Simulation summary

At the DFT (PBE) level, the (001) Na₂LiNi₃O₆ surface (space group P-1, #2) (18.6 Å thick film) (remark: doubtful) shows an electronic DOS in a window of about ±0.2 eV centered on the Fermi energy of 0.213 states/eV per atom and a spin polarisation near the Fermi level of 98.98 %.

According to DFT (PBEsol), the (100) MnP-type platinum monogermanide surface (space group Pnma, #62) (11.5 Å thick film) has an electronic DOS in a window of about ±0.2 eV centered on the Fermi energy of 0.329 states/eV per atom.

At the DFT (r2SCAN) level, PtCu₃ (space group Pm-3m, #221) shows an electronic DOS in a window of about ±0.2 eV centered on the Fermi energy of 0.422 states/eV per atom.

According to DFT (PBEsol), trigonal dititanium carbide (space group R-3m, #166) has an electronic DOS in a window of about ±0.2 eV centered on the Fermi energy of 0.606 states/eV per atom and an average v_F of 2.959 10⁵ m/s.

At the DFT (PBEsol) level, Mn2ZnS3 (space group Immm) (remark: not the ground state) shows an electronic DOS in a window of about ±0.2 eV centered on the Fermi energy of 0.530 states/eV per atom, a spin polarisation near the Fermi level of -18.24 %, a Hill shear modulus of 42.62 GPa, a Hill Young's modulus E_H of 105.6 GPa, a largest on-site spin moment of 3.761 μB and a Poisson's ratio ν_H in the Hill approximation of 0.239.

According to RPBE, gold has an electronic DOS in a window of about ±0.2 eV centered on the Fermi energy of 0.278 states/eV per atom and an average v_F of 13.64 10⁵ m/s.

At the DFT (PBEsol) level, Fe2PtCo (space group Pmmm) shows an electronic DOS in a window of about ±0.2 eV centered on the Fermi energy of 1.016 states/eV per atom, an average v_F of 3.024 10⁵ m/s, a spin polarisation near the Fermi level of -59.93 % and a largest on-site spin moment of 2.685 μB.

At the DFT (PBEsol) level, the (111) niobium stannide surface (space group Pm-3m, #221) (9.6 Å thick film) (remark: doubtful: the k-mesh, or the interpolation on it, may be too coarse) shows an electronic DOS in a window of about ±0.2 eV centered on the Fermi energy of 1.080 states/eV per atom.

According to vdW-DF-cx, VSnSe₄ (space group P2/m, #10) has an electronic DOS in a window of about ±0.2 eV centered on the Fermi energy of 0.567 states/eV per atom, a spin polarisation near the Fermi level of 40.97 % and a largest on-site spin moment of 0.814 μB.

According to DFT (r2SCAN), the (11-20) surface of Ag2In (space group R3m) (9.1 Å film) (remark: doubtful) has an electronic DOS in a window of about ±0.2 eV centered on the Fermi energy of 0.328 states/eV per atom.

According to DFT (LDA), the (100) CoNiSi₄ surface (space group Pmmn, #59) (5.6 Å thick film) has an electronic DOS in a window of about ±0.2 eV centered on the Fermi energy of 0.499 states/eV per atom.

At the DFT (PBEsol) level, MgLiSn (space group F-43m, #216) shows an electronic DOS in a window of about ±0.2 eV centered on the Fermi energy of 0.428 states/eV per atom and an average v_F of 8.366 10⁵ m/s.

According to DFT (PBEsol), the (0001) 4H hexagonal metallic silver surface (4.8 Å thick film) (remark: doubtful) has an electronic DOS in a window of about ±0.2 eV centered on the Fermi energy of 0.285 states/eV per atom.

At the DFT (PBE) level, a film with its surfaces parallel to the (001) planes of AuCu₅ (roughly 13 Å in thickness, a {111} face of the cubic parent, outermost copper substituted with magnesium) shows an electronic DOS in a window of about ±0.2 eV centered on the Fermi energy of 0.357 states/eV per atom.

According to DFT (PBEsol), the (100) γ-TiCu surface (10.9 Å thick film) has an electronic DOS in a window of about ±0.2 eV centered on the Fermi energy of 0.876 states/eV per atom.

At the vdW-DF-cx level, the (111) surface of L12 Fe3Pt (space group Pm-3m) (4.3 Å film) shows an electronic DOS in a window of about ±0.2 eV centered on the Fermi energy of 1.202 states/eV per atom, a spin polarisation near the Fermi level of -63.09 % and a largest on-site spin moment of 2.973 μB.